Computed values

## gas-phase dissociative ionization e⁻ + EtNH2 → CH3CHNH2 + H⁺ + 2 e⁻, parent molecule: ethylamine
CCSD(T)//ωB97X-D3(BJ) results
thermochemical onset at 0 K: 17.49 eV

## the gas-phase dissociative ionization e⁻ + CHF2O → HCOF⁺ + F + 2 e⁻, parent molecule: difluoromethoxy radical
B2GP-PLYP-D3(BJ)//ωB97X-D3(BJ) results
remark: not checked against measurements
thermochemical onset at 0 K: 13.30 eV

## the gas-phase dissociative electron attachment e⁻ + MoO2FCl → MoOFCl + O⁻
PBE0-D3(BJ)//ωB97X-D3(BJ) results
remark: not checked against measurements
thermochemical onset at 0 K: 4.61 eV

## gas-phase dissociative electron attachment e⁻ + GeMe2Br2 → GeMeBr2⁻ + CH3
B2GP-PLYP-D3(BJ)//ωB97X-D3(BJ) results
remark: not checked against measurements
thermochemical onset at 0 K: 0.33 eV

## the gas-phase dissociative ionization e⁻ + Rh(MeCp)(C2H4) → Rh(MeCp) + C2H4⁺ + 2 e⁻
B2GP-PLYP-D3(BJ)//ωB97X-D3(BJ) results
remark: not checked against measurements
thermochemical onset at 0 K: 12.55 eV

## gas-phase EI fragmentation pathway HCOF + e⁻ → CHF + O⁺ + 2e⁻
PBE0-D3(BJ)//ωB97X-D3(BJ) results
remark: not checked against measurements
thermochemical onset at 0 K: 21.94 eV

## the gas-phase dissociative ionization e⁻ + GaClBr → GaBr + Cl⁺ + 2 e⁻
PBE0-D3(BJ)//ωB97X-D3(BJ) results
remark: not checked against measurements
thermochemical onset at 0 K: 15.14 eV

## gas-phase dissociative electron attachment e⁻ + SiEtF → SiF⁻ + C2H5
ωB97M-V//ωB97X-D3(BJ) results
remark: not checked against measurements
thermochemical onset at 0 K: 2.34 eV

## dissociative electron attachment to gas-phase GaFBr2 yielding GaBr2⁻ + F
ωB97M-V//ωB97X-D3(BJ) results
remark: not checked against measurements
thermochemical onset at 0 K: 1.92 eV

## gas-phase dissociative electron attachment e⁻ + BH2(SiMe3) → BH(SiMe3) + H⁻
ωB97M-V//ωB97X-D3(BJ) results
remark: not checked against measurements
thermochemical onset at 0 K: 3.54 eV

## gas-phase electron-impact dissociative ionization FeI2(CO)2 + e⁻ → CO⁺ + FeI2(CO) + 2e⁻
B2GP-PLYP-D3(BJ)//ωB97X-D3(BJ) results
remark: not checked against measurements; a ground state's spin is unsure
thermochemical onset at 0 K: 14.63 eV

## the gas-phase dissociative ionization e⁻ + Al(NEtMe2) → Al⁺ + NEtMe2 + 2 e⁻
CCSD(T)//ωB97X-D3(BJ) results
remark: not checked against measurements
thermochemical onset at 0 K: 6.63 eV

## dissociative electron attachment to gas-phase TeF producing Te⁻ and F
CCSD(T)//ωB97X-D3(BJ) results
remark: not checked against measurements
thermochemical onset at 0 K: 1.61 eV

## electron-impact ion-pair formation from gas-phase SnFBr giving SnBr⁺ and F⁻
CCSD(T)//ωB97X-D3(BJ) results
remark: not checked against measurements
thermochemical onset at 0 K: 8.81 eV

## the gas-phase dissociative ionization e⁻ + BCl(OH)2 → B(OH)2 + Cl⁺ + 2 e⁻
r2SCAN-D4//ωB97X-D3(BJ) results
remark: not checked against measurements
thermochemical onset at 0 K: 18.13 eV

## gas-phase EI fragmentation pathway IrO2I2 + e⁻ → IrO2I + I⁺ + 2e⁻
CCSD(T)//ωB97X-D3(BJ) results
remark: not checked against measurements; some of this molecule's thresholds have a large triples correction; includes a large, rough spin-orbit shift
thermochemical onset at 0 K: 10.59 eV